oxygen vacancy close to the interface between amorphous SiO2 and (-201) β-Ga2O3, 1.0 Å into the β-Ga2O3 from interface 1, at a site bonded to 3 Ga + 1 Si | hybrid DFT (HSE06) (remark: one site in one model; this method missed its lab check) | isotropic Ga-69 hyperfine coupling constant of the atom with the largest spin density, charge state +1: 2304.8 MHz
near-interface O vacancy complexed with 2 H atoms at Al2O3/GaN(0001), 0.8 Å into amorphous Al2O3 from interface 1 (Ga face, (0001), of GaN) | hybrid DFT (HSE06) (remark: one site in one model; the passivant doesn't stay bonded at the defect; this method missed its lab check) | isotropic Ga-69 hyperfine coupling constant of the atom with the largest spin density, charge state +3: 1194.2 MHz